Computed values

- Hf(NH₂)F₃* + H* -> Hf(NH₂)F₂* + HF* on Hf/N-terminated HfN (100): harmonic transition-state theory on optB88-vdW//rev-vdW-DF2 (remark: the same calculation in rev-vdW-DF2 missed its lab check on barriers; a lower path, on which other bonds change too, may exist; freeing the products takes more than this barrier; a much lower path may exist; the saddle is mainly another motion than the bond's breaking; a reactant or product has no intact minimum) log10 of the forward rate constant in s⁻¹ at 200 °C, per site at unit coverages -21.1, log10 of the forward rate constant in s⁻¹ at 300 °C, per site at unit coverages -15.0, log10 of the forward rate constant in s⁻¹ at 400 °C, per site at unit coverages -10.6
- Si dangling bond back-bonded to two N and one O near the Si₄O₅N₂/Si(001) interface, 1.9 Å into the amorphous Si4O5N2 from interface 1, total charge 0, reaction: Si• + H2S → Si-SH + H: HSE (remark: one path at one site in one model; not checked against measurements) initial-state energy on the reaction path, measured from the bare neutral dangling bond and isolated H₂S 0.08 eV, energy of the transition state with respect to the neutral dangling bond plus free H₂S 0.72 eV, final-state energy, EFS, with the bare neutral dangling bond and H₂S in the gas phase as the energy zero 0.69 eV
- interstitial Ti atom in organosilicate glass (SiCOH) with CH3:Si = 1:1, net charge +1, mean of the cells: r²SCAN (remark: the glass is a bond-switching model) Bader charge of Ti in the initial-state minimum before the hop 1.78 e, total spin moment at the initial state (IS) of the hop 1 μ_B, distance between Ti and the closest neighboring atom in the initial configuration for migration 1.72 angstrom, E_strain(IS) of the amorphous host, migration 5.87 eV
- perovskite SrTiO3 with 2 interstitial H and 1 Sr vacancy in 8 formula units, lowest arrangement found, stress-free, space group Pm, pseudocubic axes a ≤ b ≤ c: r²SCAN+rVV10 (remark: this method missed its lab check; the cell is polar, so this may be a frozen ferroelectric's response; omits the quantum motion that keeps real SrTiO3 non-polar) soft-mode fraction of the ionic dielectric tensor component ε_ion,cc 0.33
- surface reaction H₂O₂(ads) → 2 OH(ads) on Rh(111) with CH₂CHCH₂ preadsorbed at a coverage of 3.0 nm⁻², 1.01 nm² of surface per periodic cell: optB88-vdW//rev-vdW-DF2 (remark: the same calculation in rev-vdW-DF2 missed its lab check on clean surfaces' barriers; the clean surface's value is doubtful) change in transition-state energy from the clean surface, with both energies relative to the gas 0.01 eV
- wurtzite AlN [P63mc], Be on Al's site next to a vacancy of Al, charge -1, spin 3/2, about Cs symmetry, nucleus: Al with 4 N at 1.87 to 1.91 Å, 3.67 Å from the atom with the most spin, mean of 2 alike: PBEsol on HSE06 geometries (remark: a state with opposed spins is lower; the ground state is unsure) aluminum-27 nuclear quadrupole coupling eQV_zz/h 4.48 MHz, local spin population from Voronoi analysis 0.003 electrons
- O-site-doped In₂O₃ (Ia-3) with [Cl]/([Cl] + [O]) = 1.04% (4.8×10²⁰ cm⁻³), neutral dopants in a periodic supercell, undoped r2SCAN lattice parameters, without SOC: r²SCAN (remark: the same calculation in HSE06 missed its lab check) Burstein–Moss shift ΔEBM (undoped host, rigid bands, same electron concentration) 0.854 eV, m*_opt (undoped host, rigid bands, same electron concentration) 0.329 m0, bare plasma energy for the same number of electrons in the rigid bands of the undoped host 1.41 eV
- H-terminated Si(110) (apart from the reaction site), band of the Si-H stretch of SiH3 bonded to Si (2 modes per cell) at the reacting site after the step Si2H6(g) → Si2H5* + H* (at two bonded surface atoms (bare Si and bare Ge)), cell covering 1.3 square nanometres: GGA-PBEsol (remark: not checked against measurements; the product may have lower forms) IR intensity per cell from the dynamic dipole normal to the surface 60 km/mol
- monolayer of WSe2, one impact of a neutral 5 eV H atom, incident along the normal, on a line that passes 0.51 Å from Se at the top and 1.48 Å from W 1.7 Å below the top, slab at 0 K, depths below the host's highest atom, negative above it: r²SCAN molecular dynamics (remark: one trajectory, not a mean) slab KE at t = 11.4 fs 0.13 eV, slab KE at t = 13.5 fs 0.12 eV, slab KE at t = 17.6 fs 0.11 eV, slab KE at t = 21.7 fs 0.10 eV, slab KE at t = 25.8 fs 0.08 eV, slab KE at t = 29.9 fs 0.06 eV
- one Cs atom on substrate-free monolayer 1H-MoTe₂ with an isolated O_Te point defect in the top Te sublayer, adsorbed from above: r²SCAN+rVV10 q_Bader(Cs) 0.86 e, local magnetic moment on the Cs atom from Hirshfeld partitioning 0.00 μ_B, total magnetic moment 1 μ_B, r_min(Cs–O) 2.80 angstrom, r_min(Cs–Te) 3.92 angstrom, r_min(Cs–Mo) 4.14 angstrom
- atomic C adsorbed on Ru(0001) precovered with 3.9 C per nm², 1.02 nm² cell: optB88-vdW//rev-vdW-DF2 (remark: the same calculation in rev-vdW-DF2 missed its lab check on clean surfaces; the layer rearranges into a higher form than its reference, and a lower one may exist; the search may have missed a lower arrangement of the layer) formation energy w.r.t. CH₄(g) + H₂(g) 2.02 eV, ΔE_ads relative to the clean surface (positive = weaker adsorption) 0.87 eV
- Re on Ru's site in amorphous Ru80P20, mean over sites: r²SCAN (remark: not checked against measurements; a learned potential made the glass) ΔE_sub, reference: bulk Re, bulk Ru -0.13 eV